First-principles data

Task: estimate the HSE06 on r2SCAN geometries result for an O atom (bonded to 4 In; to 3 In without the defect; 2.80 Å from the defect) at an O vacancy with one H 2.8 Å away (charge -1; as H on metal; the missing O was bonded to 3 In; the metals nearest to the vacant site are In at 1.4 Å, Zn at 2.0 Å, Zn at 2.4 Å, In at 2.5 Å and Zn at 3.2 Å) in a-InZnO (In:Zn = 2:1) (remark: such values missed their lab check; a learned potential made the glass; the structure isn't a minimum in HSE06; it may ionize in a larger cell; metals trap two of the electrons, and in HSE06 such forms are almost never as stable as charge +1).
Answer: C_Q (e²qQ/h) of ¹⁷O 3.35 MHz

Task: estimate the HSE06-D3(BJ)//r2SCAN+rVV10 result for the etch step (*O)SiF3 + *Si-F → *O-*Si + SiF4(g) (SiF4 leaving, with a neighbour's F; once the site has reacted with 2 HF) on a-SiO2 with F at an areal density of 4.1 × 10¹⁴ cm⁻² (Si site with initial Si-F bond lengths of 1.56, 1.57 and 1.57 Å and Si-O of 1.60 Å, cleavage of the 1.60 Å bond, 1.45 nm² surface cell) (remark: one edge is a state of the slab's back; one patch of a glass that a learned potential made; one site of one small amorphous model; the surface is metastable, as it has a lower form).
Answer: computed initial thin-slab band gap including surface states 7.71 eV, vacuum-aligned HOMO level of the starting slab -9.68 eV, lowest unoccupied level of the slab relative to the vacuum level before reaction -1.97 eV, computed energy gap Eg of the thin slab with its surface states at the transition state 7.26 eV, computed electronic band gap of the thin slab model at the end of the step, including surface states, with any evolved gas removed 7.43 eV and highest occupied eigenvalue of the reacted slab, referenced to the vacuum level, with no gas-phase products present -9.62 eV

Task: estimate the PW6B95-D3(BJ)//ωB97X-D3(BJ) result for the post-reaction complex of the abstraction VCl4 + SiCl3 → VCl3 + SiCl4 in the gas phase (in the S = 1 spin state) (remark: not checked against measurements).
Answer: enthalpy relative to the separated reactants at 298 K -221.1 kJ/mol

Q: What does LAK on r2SCAN geometries give for an O atom (bonded to 3 Ga; 3.13 Å from the defect) at an O vacancy holding two H (charge 0; as two H on metals; the missing O was bonded to 3 Ga; nearest metals Ga at 1.6 Å, Ga at 2.0 Å, Ga at 2.1 Å, Ga at 3.0 Å and Ga at 3.6 Å) in amorphous form of Ga2O3 (remark: such values missed their lab check; a learned potential made the glass)?
A: The C_Q (e²qQ/h) of ¹⁷O is 4.76 MHz.

Task: estimate the r²SCAN result for a nearest-neighbor Al_Zr–Al_Zr pair in monoclinic ZrO2 [P21/c, #14] (q = -2) (remark: such values missed their lab check).
Answer: initial-state chemical shift of the oxygen 1s binding energy for one atom 3.0 Å from the centre of the defect, referenced to the perfect lattice -0.58 eV, initial-state chemical shift of the oxygen 1s binding energy for one atom 3.4 Å from the centre of the defect, referenced to the perfect lattice -1.03 eV, oxygen 1s initial-state core-level shift (CLS) in binding energy with respect to the pristine crystal, for the one atom with the lower value among 2 inequivalent types 3.8 Å from the center of the defect -0.65 eV, average initial-state O 1s core-level shift (CLS, binding-energy scale) from pristine bulk for 2 atoms in the shell 3.8 Å from the defect center, higher in value of the shell's 2 environments -0.49 eV and initial-state chemical shift of the oxygen 1s binding energy for one atom 4.5 Å from the centre of the defect, referenced to the perfect lattice -0.83 eV

Task: estimate the HSE06 at r2SCAN's lattice result for Mg on Si's site next to P on C's site in 4H-SiC [P63mc] (4H polytype, charge +1, nearly C3v symmetry) (remark: the ground state's spin is unsure).
Answer: mean bond length d_Mg–C from the defect Mg to its 3 nearest C atoms (96-atom host supercell, 1×1×1 k-mesh) 2.078 Å

Q: What does r²SCAN give for calcium diffusion by exchange with a vacancy in RhAl [Pm-3m, #221] (substituting for Al, as a complex with a vacant Al site) (remark: this method missed its lab check; an upper bound)?
A: The extrinsic diffusion activation energy (fixed vacancy concentration) is 2.08 eV.

Task: estimate the rev-vdW-DF2 result for H elimination from adsorbed Pt(CH2CHCH2)2 to adsorbed Pt(CH2CHCH2)(CH2CHCH) on Si-terminated PtSi(011) (lattice axes b < a < c) carrying 17.7 Pt/nm² (A = 1.58 nm²) (remark: this method missed its lab check on clean surfaces' barriers; the surface itself rearranges; DFT didn't follow the whole path).
Answer: activation energy from the adsorbed reactant 1.31 eV

Task: estimate the r²SCAN result for F trapped at a vacancy of N in MoN [Pnma] (F next to 6 Mo and 2 N, including the vacancy's formation, F taken from HF with release of H2, removed N referred to the pure element) (remark: not checked against measurements; the defect's cell may have distorted, which slightly raises its energy).
Answer: E_sol (no ZPE) 2.73 eV and ZPE-corrected solution energy 2.67 eV

Task: estimate the PBEsol on rescaled r2SCAN geometries result for a free-standing 0.62 nm diameter [10-10] nanowire of Cu2Al3 [P-3m1] (15 atoms per repeat, as Al9Cu6) (remark: not checked against measurements; run without spin, though it may be magnetic).
Answer: formation energy per atom relative to the parent bulk crystal at 0 K 0.906 eV atom⁻¹ and effective surface energy γ_eff at 0 K (excess energy per nominal area) 1.56 J/m²

Task: estimate the DLPNO-CCSD(T)/CBS//B3LYP-D4 plus ωB97M-V/SMD solvation result for Si–Si bond rupture in aqueous medium with F⁻ as the etching species (silicon represented by the cluster Si(SiH3)F2–SiH3) (1 extra explicit H2O, 1 M etchant, associative mechanism) (remark: this method missed its lab check; no saddle was found, so a constrained structure stands in for it; with so few waters the separated reactants lie too high, so the etchant seems too reactive).
Answer: G_rel of TS3 (Si–O formation + H transfer, 25 °C, zero at isolated reactants) 10.8 kJ/mol

Task: estimate the RPBE on r2SCAN geometries result for Rh migration by the vacancy mechanism in TiSi2 [Cmcm] (on Si's site, paired with a vacancy of Si, axes a < c < b) (remark: not checked against measurements; activation energies built on it missed their lab check).
Answer: in-plane migration barrier, (010) plane 1.12 eV, upper limit on the migration energy for diffusion in all three dimensions 2.35 eV and energy of the highest solute–vacancy exchange transition state above the lowest-energy solute–vacancy pair 1.12 eV